Computed values

We ran r2SCAN on the recoil ejection of O from the surface of fluorinated (0001) surface of α-Al2O3, with 5.1 terminal and 5.1 bridging F per nm² (kick along the outward normal to the O atom, which has 3 O-Al bonds to the surface and lies 2.37 Å below the highest atom, 1.37 nm² cell at 0 K) and found that its mean O-Al bond length between it and the substrate before the kick is 1.81 Å, its atoms-in-molecules (AIM) charge on the kicked O before the impulse is -1.63 e and its mean Bader charge on the bonded Al neighbors before the kick is 2.51 e.